r2SCAN + spin-orbit coupling predicts that the barium platinum oxide Ba<sub>2</sub>Pt<sub>3</sub>O<sub>8</sub> in C2/m has a bandgap (r2SCAN, SOC included) of 1.21 eV.